First-principles data

Formula, Symmetry, Functional, Spectral position of the reflectivity minimum [nm], Reflectivity at the dip wavelength [%]
tetragonal Sr2LaFe2O7, I4/mmm, r2SCAN+U, 660, 8
K2NiBr6, Fm-3m, r2SCAN+U+rVV10, 700, 2